DFT results

crystal  space group  functional  remark  net magnetic moment [μB/atom]
Bi3Mn2Sb3O14  R-3m  r2SCAN+U  -  0.00
Ca(OH)2·H2O  Cmc21  r2SCAN+D3  -  0.00
ClGeN  No. 31  rev-vdW-DF2  -  0.00
ferruccite (NaBF4)  Cmcm  r2SCAN0  -  0.00
CuNiS₂  No. 131  r2SCAN  -  0.00
SiOSeCl6  P-1  r2SCAN+D4  -  0.00
MnFe4  R-3m  r2SCAN  -  2.96
LiNi₂O₆Os  No. 31  r2SCAN  -  0.10
Mn₃N₄Si  No. 215  r2SCAN  the magnetic order is undecided  0.38
CuAl  P63/mmc  r2SCAN  -  0.00
Ba₂Cu₃O₅  No. 44  r2SCAN  -  0.00
ClCr  No. 225  r2SCAN+U  -  0.00
I₆Tl₃Y  No. 146  r2SCAN+rVV10  -  0.00
Fe₂Se₃Te  No. 6  r2SCAN  -  0.00
ClF₂K  No. 123  r2SCAN+rVV10  -  0.00
cubic potassium calcium fluoride  -  r2SCAN  -  0.00
AgLiSe  No. 129  r2SCAN  -  0.00
ferric vanadate (FeVO₄)  No. 216  PBE  -  0.00
P₄Rb₂SiZn₃  No. 21  r2SCAN  -  0.00
CaMg2FeH8  P-3m1  r2SCAN  -  0.00
NaTiSi2O6  P-1  r2SCAN+U  -  0.00
NO₂YZr  No. 15  r2SCAN  -  0.00
Co₄NiRh  No. 174  r2SCAN  -  1.47
Br₅GdZn  No. 82  r2SCAN  -  0.00